DFT results

compound & symmetry & system & functional & remark & result \\
\hline
amorphous InGaZnO4 (cooled at 270 K/ps) & - & Zn atom (bonded to 4 O at 1.96 to 2.07 Å), defect-free, quenched sample 5 & LAK on r²SCAN geometries & such values missed their lab check; a learned potential made the glass; the sign means little, as η is near 1 & QCC C_Q for Zn-67 14.7 MHz \\
gas-phase dissociative ionization e⁻ + Hf(OMe)4(OH2) → Hf(OMe)4 + H2O⁺ + 2 e⁻ & - & - & r²SCAN-D4//ωB97X-D3(BJ) & not checked against measurements & thermodynamic threshold energy at 0 K 12.81 eV \\
adsorbed CH$_3$C on Si-terminated IrSi(011), with lattice axes ordered b < a < c & - & 1.57 nm² cell & optB88-vdW//rev-vdW-DF2 & not checked against measurements; the surface itself rearranges & E$_{form}$ per adsorbate (mean, 3.8 nm⁻², reference states CH$_4$(g), H$_2$(g)) 2.16 eV; E$_{form}$ per adsorbate (mean, 5.1 nm⁻², reference states CH$_4$(g), H$_2$(g)) 2.13 eV; E$_{form}$ per adsorbate (mean, 6.4 nm⁻², reference states CH$_4$(g), H$_2$(g)) 2.12 eV; E$_{form}$ per adsorbate (mean, 7.6 nm⁻², reference states CH$_4$(g), H$_2$(g)) 2.37 eV; E$_{form}$ per adsorbate (mean, 8.9 nm⁻², reference states CH$_4$(g), H$_2$(g)) 2.50 eV; E$_{form}$ per adsorbate (mean, 9.5 nm⁻², reference states CH$_4$(g), H$_2$(g)) 2.67 eV \\
wz-AlN with a cation-site Sc concentration of 4.17% & - & stress-free, one quasi-random Al46Sc2N48 cell, uniform polarization reversal through the layered hexagonal structure & r²SCAN+rVV10 & this method missed its lab check; real films switch at far lower fields & intrinsic switching field from the maximum slope of the energy path, forward 29.0 MV/cm; E$_c$,int from the path's maximum slope, backward direction 29.0 MV/cm \\
clean NiSi(010) (Pnma setting, b the shortest axis) & - & surface Si atom (bonded to 4 Ni and Si, and to O of the adsorbate; 0.1 Å above the adsorbate-free surface's top heavy atom; one of 2 alike) beside reacted CF3COOH (split into OH (on Si) and C2F3O (on Ni and Si)), coverage 0.89 per nm² & r²SCAN ΔSCF on r²SCAN+rVV10 geometries & its lab check passed, but had no case like this; the thin slab distorts; the surface is metastable, as it has a lower form; other products may be lower & Si 2p3/2 binding energy (referenced to the Fermi level, calibrated to one measured line) 99.73 eV; Si 2p3/2 binding energy shift relative to the substrate peak 0.16 eV; Si 2p3/2 initial-state shift vs. the substrate line -0.11 eV; final-state (screening) contribution to the Si 2p3/2 binding energy shift from the substrate line 0.27 eV \\
GaN(0001) with a 3:4 ratio of adsorbed F to top-layer Ga & - & surface Ga atom (bonded to 3 N and 2 F; 1.8 Å below the surface's top heavy atom; one of 3 alike) & r²SCAN+rVV10 & the slab has an unscreened polarization field & length of the shortest gallium–nitrogen bond 1.92 Å; maximum bond distance r$_{max}$(Ga–N) 1.98 Å; Ga–F bond length 2.18 Å \\
SiO$_2$/Si$_3$N$_4$ (model 2) & - & Si atom (bonded to 1 O at 1.64 Å and 3 N at 1.74 to 1.81 Å; 0.9 Å into the amorphous Si3N4 from the interface) in a stack & r²SCAN ΔSCF on HSE06 geometries & atoms' shifts narrowly missed their lab check; one small model of the interface; the frozen core made Si's shifts 12% too large in test molecules & silicon 2p binding energy minus its average over the interior of the amorphous Si$_3$N$_4$ layer 1.01 eV \\
quartz (silica) & P3$_2$21, trigonal & arsenic–germanium defect pair (AsSi–GeSi), charge 0, spin 1/2, about C1 symmetry, nucleus: O with 1 Si at 1.63 Å and 1 As at 1.81 Å, 1.81 Å from the atom with the most spin & PBEsol on HSE06 geometries & this charge is never the stable one & ¹⁷O isotropic hyperfine coupling constant -93.2 MHz; ¹⁷O dipolar hyperfine coupling T (A∥ = a$_{iso}$ + 2T) -40.5 MHz; C$_Q$(¹⁷O) -5.71 MHz; integrated spin magnetization in the atom's Voronoi volume 0.239 electrons \\